Simulation summary

| Formula | Space group | Method | Result |
|---|---|---|---|
| Ca2N | R-3m, No. 166 | r2SCAN+rVV10 | visible light transmittance of a 10 nm film 68 %; spectral extent of optical hyperbolicity 1.01 eV; interband ε2 averaged over 800–2500 nm 0.00 |
| C6H12N2S4 | C2/m, No. 12 | r2SCAN+rVV10 | crystallographic density Dx 1.54 g/cm3 |
| ZnCuRh2Sr4 | P-6m2, No. 187 | r2SCAN+rVV10 | modulus of the zinc nuclear quadrupole coupling e²Qq/h 22.8 MHz; frequency of the uppermost Zn NQR line 6.83 MHz |
| CoBaSi2 | R-3m, No. 166 | r²SCAN | heat of formation -0.42 eV per atom |
| ZnPtC4N4 | P42/mcm, No. 132 | r²SCAN | second-order elastic constant C11 51.2 GPa; second-order elastic constant C12 51.2 GPa; second-order elastic constant C13 73.7 GPa; second-order elastic constant C33 128 GPa; second-order elastic constant C44 -0.1 GPa; second-order elastic constant C66 9.2 GPa |
| Mn3Mg2O8 | R3m, No. 160 | r2SCAN+U shifted to the HSE06 gap | energy at which direct absorption first reaches 1 per micrometre 3.25 eV; theoretical E_onset − Eg 0.04 eV; energy at which direct absorption first reaches 10 per micrometre 4.14 eV; α_dir(589 nm) 0.00 per μm; maximum theoretical PV efficiency for a 0.5-micrometer-thick absorber (direct absorption only) 2.4 % |
| Pd2Mg3Sr4 | C2/m, No. 12 | r²SCAN | Pd 4d orbital occupancy per atom 9.7; occupied Pd 4d band centre relative to EF -2.95 eV |
| IrLa4Se3 | Cmmm, No. 65 | r2SCAN+rVV10 | D(EF) 0.77 per eV per atom |